DFT results

[r2SCAN+rVV10] Tl(AsF₆)F₂ in P1, No. 1: density = 4.47 g/cm³, energy above competing phases = 19 meV/atom, cohesive energy = 3.41 eV/atom
[r2SCAN+rVV10] RbCeO2(OH) in Pmma: density = 4.90 g/cm³, cohesive energy = 5.15 eV/atom
[r²SCAN] GaAlSiO₅ in P1̄, No. 2: formation energy = -2.8 eV per atom
[an optimally tuned hybrid (PBE-based)] TlBaOBr in C2/m, No. 12: tuned share of exact exchange at short range = 21.9 %, spread of the Wannier function that it's tuned on = 3.88 Å²
[PET-MAD corrected by r2SCAN, by classical dynamics] CsPb₄LaF₁₂ in C2, No. 5, element: F, temperature: 800, vacancies: 0: log10 of F's tracer diffusion coefficient (or its upper limit) at 800 K in the perfect crystal, in dynamics under a potential corrected by DFT = -4.95 cm²/s, log ionic conductivity of F (or its upper limit) at 800 K in the perfect crystal = 0.07 log₁₀ of S/cm, activation energy of F's diffusion in the perfect crystal, in dynamics under a potential corrected by DFT = 0.28 eV
[r2SCAN+rVV10] KBCl₄ in I4̄2m, No. 121: formation energy = -1.6 eV per atom
[PBEsol] SrAl₆ in Cmmm, No. 65: volume = 20 Å³ per atom
[r2SCAN+rVV10] Na₂BaTe₂(0001) surface in P3̄m1, No. 164: surface energy = 0.3 J/m²
[r²SCAN] orthorhombic BaCO₃ in Pnma, No. 62: formation energy = -2.5 eV per atom [experiment: formation enthalpy = -1216.3 kJ/mol (witherite, 298 K)]
[r2SCAN] ZnTe containing 10^18 P atoms/cm³, grown at 900 °C and anion richness 0.4 (0 = anion-poor, 1 = anion-rich): log10 of the holes per cm³ = 18.22, supersaturation = -0.937 eV
[PBE] CaLu₃O₂N₂(001) surface in P4/mmm, No. 123: surface energy = 0.9 J/m²
[PBE] CsCu₂S₂(112) surface in I4/mmm, No. 139: surface energy = 0.3 J/m²
[r²SCAN] delafossite AgLuO₂: bulk modulus = 123 GPa
[r2SCAN+rVV10] Ca₃NF₃ in Pm3̄m, No. 221: density = 2.94 g/cm³, energy above competing phases = 43 meV/atom, cohesive energy = 5.13 eV/atom
[r²SCAN] TmCu₄Ag in F4̄3m, No. 216 (remark: 4f moments left out): net magnetic moment = 0.0 μB per atom
[BEEF-vdW] Lu₂Ru₂Al in C2/c, No. 15: volume = 20 Å³ per atom
[r²SCAN] Rh₂TiSn in Fm3̄m, No. 225: density = 9.85 g/cm³, energy above competing phases = 78 meV/atom, cohesive energy = 5.41 eV/atom, states at Fermi level = 0.99 per eV per atom
[r²SCAN] LiReN2 in P63/mmc, (0001) surface: surface energy = 1.2 J/m²
[r2SCAN+rVV10] In3TaSe4 in I-43m: net magnetic moment = 0.0 μB per atom
[r2SCAN+rVV10] Na2Lu8Au9 in I4/mmm: volume = 22 Å³ per atom
[HSE (25% exact exchange in Si, 33% in Ge) defect energies with mass action] as-grown Si:B (B concentration 10^20.42 cm⁻³, growth at 1200 °C): log10 of the holes per cm³ = 20.42, supersaturation = 0.433 eV
[B3LYP-D3(BJ) saddle energies with OrbMol vibrations in transition-state theory] (dimethylamino)dimethylsilane at 120 °C: log10 of the selectivity for oxide = 10.1
[r2SCAN] GaAs with dopant densities of 10^15.5 cm⁻³ for Be and 10^18.2 cm⁻³ for N after growth at 600 °C with anion share 0.5: log10 of the holes per cm³ = 15.50, supersaturation = 1.20 eV
[HSE06+D3] Pb₂Cu₂Ge₃O₉ in P1̄, No. 2, spin polarisation off: calculated band gap = 2.6 eV